Calculated properties

bare W(110) slab, SiH2I2 adsorbed on a full inhibitor layer of aniline (bound by aniline → C6H6N* + ½ H2; 2.7 per nm²), less one molecule per cell,, in-plane cell area 1.48 nm²; transition-state theory on rev-vdW-DF2//r2SCAN+rVV10 (remark: not checked against measurements; with estimated vibrations); Arrhenius Ea for molecular desorption at 400 °C: 3.42 eV; 250 °C rate constant for desorption as the intact molecule, as log10(k/s⁻¹): -15.8; 400 °C rate constant for desorption as the intact molecule, as log10(k/s⁻¹): -8.4; 550 °C rate constant for desorption as the intact molecule, as log10(k/s⁻¹): -3.7
bare Cu(111) slab, reaction C2F3O2* + H2O → CF3COOH + OH* at a full inhibitor layer of CF3COOH (bound by CF3COOH → C2O2F3* + ½ H2; 6.1 per nm²), in-plane cell area 1.48 nm²; r2SCAN+rVV10; atoms-in-molecules (AIM) charge of the reacting H atom at the transition state: 0.67 e
clean (100)-oriented TiN surface, tricarbonyl(trimethylenemethane)ruthenium adsorbed on a full inhibitor layer of (dimethylamino)dimethyl(octyl)silane (bound by SiMe2(nOct)(NMe2) → SiC12H28N* + ½ H2; 1.1 per nm²), less one molecule per cell,, in-plane cell area 1.78 nm²; transition-state theory on optB88-vdW//r2SCAN+rVV10 (remark: not checked against measurements; its electronic state is in doubt; with estimated vibrations); Arrhenius Ea for molecular desorption at 250 °C: 1.52 eV; 150 °C rate constant for desorption as the intact molecule, as log10(k/s⁻¹): 1.5; 250 °C rate constant for desorption as the intact molecule, as log10(k/s⁻¹): 5.0; 350 °C rate constant for desorption as the intact molecule, as log10(k/s⁻¹): 7.3
a-HfO2 with an OH site density of 6.7 sites/nm², reaction HfCl4 → HfCl3* + Cl* at a full inhibitor layer of methanethiol (bound by MeSH + OH* → CH3S* + H2O; 3.3 per nm²), in-plane cell area 1.19 nm²; ωB97M-V//r2SCAN+rVV10 (remark: not checked against measurements; one patch of a glass that a learned potential made); reaction energy to the adsorbed products, relative to the separated reactants: -1.73 eV
bare Ru(0001), reaction [C4H7O]* + HfI4 → I* + [C4H7O]HfI3* at a full inhibitor layer of butanal (bound by butanal → C4H7O* + ½ H2; 3.8 per nm²), 1.57 nm² cell, gas at 10 Pa; transition-state theory on rev-vdW-DF2//r2SCAN+rVV10 (remark: not checked against measurements; from a constrained structure, not a true saddle; the top may be a constrained point on the way into the layer; with estimated vibrations); Arrhenius activation energy at 250 °C, relative to the adsorbed state: 0.39 eV; log10 of the backward rate constant (s⁻¹) at 250 °C: 0.0; lg(rf / s⁻¹) per site, reverse reaction excluded, T = 250 °C: -1.1
dehydrated amorphous SiO2 with 1.4 free OH groups per nm² and strained, exposed Si atoms, reaction O-H* + RuCp2 → O-Ru(C5H5)* + CpH (RuCp2 = bis(cyclopentadienyl)ruthenium), 1.45 nm² surface unit cell, gas-phase pressure of 10 Pa; transition-state theory on rev-vdW-DF2//r2SCAN+rVV10 (remark: this method missed its lab check on sticking probabilities; one patch of a glass that a learned potential made; the slab has a lower form); Arrhenius activation energy at 250 °C, relative to the adsorbed state: 1.80 eV; log10 of the rate constant from the adsorbed state in s⁻¹ at 250 °C: -5.2; log10 of the backward rate constant (s⁻¹) at 250 °C: 6.8; log10 of the fraction of impinging molecules that react at 250 °C: -17.7
a-Si3N4 with 4.3 NH2/nm² and 4.3 NH/nm², reaction N-H* + Mn(EtCp)2 → N-Mn(EtCp)* + EtCpH (Mn(EtCp)2 = bis(ethylcyclopentadienyl)manganese), in-plane cell area 1.16 nm²; ωB97M-V//r2SCAN+rVV10 (remark: not checked against measurements; its edge-sharing tetrahedra may be unusually reactive; one patch of a glass that a learned potential made; the gas's spin state is unsure; the slab has a lower form); reaction energy to the adsorbed products, relative to the separated reactants: -1.28 eV; ΔEr for non-interacting reactants going to non-interacting products: -0.41 eV